Within PET-MAD-S 1.6 (machine-learned potential), tetragonal MgTl2Br2Cl2 [No. 139] is found to have a compression modulus of 25 GPa.
tetragonal SnInSb [No. 107] (at the lattice parameters of InSnBi) was studied in PBEsol, where its mean nearest-neighbor separation equals 3.268 angstrom and its ⟨d⟩ from the Sb site to its 12 NNs equals 3.386 angstrom.